monoclinic PrRuSi2 in P2_1/m, monoclinic was studied in r²SCAN, where its elastic shear modulus equals 66.1 GPa, its modulus of elasticity in tension equals 170 GPa, its Poisson ratio equals 0.28, its crystal density equals 6.61 g/cc, its bulk modulus equals 130 GPa and its A^U equals 0.71.
Within r²SCAN, tetragonal Sr4Mg3In in P4/mmm, tetragonal is found to have an elastic shear modulus of 14.4 GPa, a modulus of elasticity in tension of 35.6 GPa, a Poisson ratio of 0.24, a crystal density of 3.11 g/cc, a bulk modulus of 22.8 GPa and an A^U of 2.0.
triclinic C7H14ClN10O6Sm in P-1, triclinic was studied in r²SCAN+rVV10 (remark: 4f levels left out), where its pressure derivative of the band gap equals -80.6 meV/GPa, its computed derivative of the band gap with respect to ln V equals 1.95 eV, its computed rate of change of the minimum vertical gap with the natural logarithm of volume equals 1.95 eV and its bulk modulus equals 24.2 GPa.
Within r²SCAN, hexagonal Mo4ZnGaC2 in P-6m2, hexagonal is found to have an average interband contribution to Im(ε) in the 800–2500 nm range of 29.
tetragonal Nb2RuB2 in P4/mbm, tetragonal was studied in r²SCAN, where its CIELAB lightness equals 78, its color coordinate a* equals 4, its b* value equals 3 and its colour coordinate C* (CIELAB) equals 5.
Within r²SCAN, monoclinic Ba2Mg2Zn3 in C2/m, monoclinic is found to have a second-order elastic constant C11 of 49.7 GPa, a second-order elastic constant C12 of 22.0 GPa, a second-order elastic constant C13 of 13.3 GPa, a second-order elastic constant C22 of 64.6 GPa, a second-order elastic constant C23 of 16.3 GPa and a second-order elastic constant C33 of 36.4 GPa.
Within r²SCAN, Ti2Ir in Cmcm is found to have an electron occupation of the 3d subshell per titanium atom of 2.9, a normalized first moment of the occupied Ti 3d projected density of states about EF of -2.05 eV, an electron occupation of the 5d subshell per iridium atom of 7.9 and a normalized first moment of the occupied Ir 5d projected density of states about EF of -3.89 eV.
cubic TiFe2Rh in F-43m, cubic was studied in r²SCAN, where its imaginary dielectric function ε2 (interband only) at 0.5 eV equals 51, its imaginary dielectric function ε2 (interband only) at 0.75 eV equals 43, its imaginary dielectric function ε2 (interband only) at 1 eV equals 64, its imaginary dielectric function ε2 (interband only) at 1.25 eV equals 44, its imaginary dielectric function ε2 (interband only) at 1.5 eV equals 32 and its imaginary dielectric function ε2 (interband only) at 2 eV equals 28.
Within r²SCAN, tetragonal La2YRh2 in P4/mbm, tetragonal is found to have a computed band gap Eg of 0.00 eV.
Within r²SCAN+rVV10 shifted to the HSE06 gap, monoclinic InPuSn2Br8 in P2/m, monoclinic is found to have a refractive index at 589 nm in a direction 43° from the a axis of 2.20, an index of refraction along b at a wavelength of 589 nm of 2.22 and a 589 nm refractive index for polarization 44° off the c-axis of 2.23.
Within r²SCAN, tetragonal Y2Au4InAl3 in P-4m2, tetragonal is found to have a wavelength of the dip in R(λ) of 410 nm and a dip reflectivity R_dip of 40 %.
Within r²SCAN, tetragonal Mg5RhIn2 in I4/mmm, tetragonal is found to have a DOS(EF) of 0.32 per eV per atom.
SrPaUS6 in P-31c was studied in r²SCAN+rVV10, where its m*_DOS (electrons) equals 11 m_0, its Nc at 300 K equals 8.9e+20 cm⁻³, its CB1–CB2 separation within the CBM spin channel equals 0.00 eV, its separation between the spin-up and spin-down conduction band minima equals 0.45 eV, its hole density-of-states effective mass equals 19 m_0 and its effective density of states for holes at T = 300 K equals 2e+21 cm⁻³.
Li6FeCl8 in I4/mmm was studied in r²SCAN+U shifted to the HSE06 gap, where its photon energy hν at the 10 per micron onset of direct absorption equals 6.07 eV, its direct-transition absorption coefficient α(589 nm) equals 0.00 per μm and its maximum theoretical PV efficiency for a 0.5-micrometer-thick absorber (direct absorption only) equals 0.0 %.
Within r²SCAN, monoclinic Ag3Zn2Ga2 in C2/m, monoclinic is found to have an average net Bader charge per Ag atom of -0.17 e, an average net Bader charge per Zn atom of 0.18 e and an average net Bader charge per Ga atom of 0.08 e.
Within r²SCAN shifted to the HSE06 gap, trigonal K3Y(AsO4)2 in P-3m1, trigonal is found to have a n⊥c (λ = 589 nm) of 1.67 and an index of refraction for c-polarized light (589 nm) of 1.70.
Na5AuSe12 in P21 was studied in r²SCAN+rVV10 shifted to the HSE06 gap, where its refractive index extrapolated to infinite wavelength equals 2.80, its ε∞ equals 7.83, its n at 589 nm equals 2.69, its long-wavelength birefringence equals 0.163, its double refraction for 589 nm light equals 0.851 and its photon energy hν at the 1 per micron onset of direct absorption equals 1.64 eV.
orthorhombic Sc6Ni2Ag in Immm, orthorhombic was studied in r²SCAN, where its mean atomic volume equals 19.9 Å^3/atom.
Within r²SCAN, hexagonal Ho2RhSi3 in P6_3/mmc, hexagonal is found to have a bare conduction-electron plasma energy Ep of 2.90 eV, a minimum unscreened plasma energy over polarizations of 2.85 eV, a position of the lowest plasmon resonance of 16.59 eV, a percentage of solar radiation absorbed by an opaque slab of 48 %, a luminous transmittance of a 10 nm thick film of 25 % and a width of the hyperbolic frequency range of 0.00 eV.
rhombohedral Sn(SeO3)2 in R3, rhombohedral was studied in r²SCAN+rVV10, where its Se–O nearest-neighbor distance equals 1.70 Å and its Sn–O nearest-neighbor distance equals 2.06 Å.
LaRuIn2 in Cmcm was studied in r²SCAN, where its La 5d partial density of states at the Fermi level per eV per La atom equals 0.31, its La 4f partial density of states at the Fermi level per eV per La atom equals 0.063, its Ru 4d partial density of states at the Fermi level per eV per Ru atom equals 0.57, its In 5s partial density of states at the Fermi level per eV per In atom equals 0.037 and its In 5p partial density of states at the Fermi level per eV per In atom equals 0.25.
monoclinic P4O6S in P2_1/c, monoclinic was studied in r²SCAN+rVV10, where its zz component of the S electric-field-gradient tensor in its principal axis system equals 17.2 ×10²¹ V/m², its (Vxx − Vyy)/Vzz at the S site equals 0.02, its magnitude of the S quadrupole coupling constant equals 28.8 MHz and its maximum sulfur nuclear quadrupole resonance (NQR) frequency equals 14.4 MHz.
tetragonal Ba2Pt3AgGe4 in P-4m2, tetragonal was studied in r²SCAN, where its average net Bader charge per Ba atom equals 1.28 e, its average net Bader charge per Pt atom equals -1.02 e, its average net Bader charge per Ag atom equals -0.20 e and its average net Bader charge per Ge atom equals 0.17 e.
Within r²SCAN, TiP4O12 in C2/c is found to have an electron occupation of the 3d subshell per titanium atom of 1.9, a centroid of the occupied Ti 3d PDOS (E_VBM = 0) of -4.36 eV, an electron occupation of the 3p subshell per phosphorus atom of 1.1, a centroid of the occupied P 3p PDOS (E_VBM = 0) of -6.08 eV, an electron occupation of the 2p subshell per oxygen atom of 5.0 and a centroid of the occupied O 2p PDOS (E_VBM = 0) of -3.25 eV.
tetragonal Sr3BO5 in I4/mcm, tetragonal was studied in r²SCAN, where its mean atomic volume equals 13.2 Å^3/atom.
monoclinic Cr3Nb5Se20 in Pm, monoclinic was studied in r²SCAN+rVV10, where its average atomic basin volume of chromium from Bader analysis equals 10.4 Å3, its average atomic basin volume of niobium from Bader analysis equals 13.1 Å3 and its average atomic basin volume of selenium from Bader analysis equals 26.0 Å3.
Within r²SCAN+U shifted to the HSE06 gap, monoclinic CaNi3(P2O7)2 in P2_1/c, monoclinic is found to have an index of refraction along b at a wavelength of 589 nm of 1.71, a refractive index at 589 nm in a direction 33° from the a axis of 1.72 and a 589 nm refractive index for polarization 11° off the c-axis of 1.73.
SrCaCu in Cmcm was studied in r²SCAN, where its real part of the dielectric constant at a wavelength of 633 nm equals -8.9 and its imaginary part of the dielectric constant at a wavelength of 633 nm equals 7.1.
orthorhombic VOBr in Pmmn, orthorhombic was studied in HSE06, where its computed band gap Eg equals 2.81 eV.
Within r²SCAN+rVV10 shifted to the HSE06 gap, demicheleite-(I) (BiSI) is found to have a computed absorption onset relative to the band gap of 0.04 eV, a photon energy hν at the 10 per micron onset of direct absorption of 2.83 eV, a direct-transition absorption coefficient α(589 nm) of 0.00 per μm and a maximum theoretical PV efficiency for a 0.5-micrometer-thick absorber (direct absorption only) of 12.0 %.
Within r²SCAN, rhombohedral AgRhSe2 in R-3m, rhombohedral is found to have a hull distance of 30 meV atom⁻¹, a cohesive energy per atom of 3.70 eV per atom and a crystal density of 6.86 g/cc.
tetragonal WFe5Al2 in I4/mmm, tetragonal was studied in r²SCAN (remark: metallic, and in good metals electrons carry most of the heat), where its bulk-to-shear modulus ratio equals 2.03, its compressional wave velocity equals 5.14 km s⁻¹, its S-wave velocity VS equals 2.81 km s⁻¹, its vm equals 3.13 km s⁻¹, its Debye temperature equals 400 K and its glass limit of κ_lat equals 1.1 W/(m·K).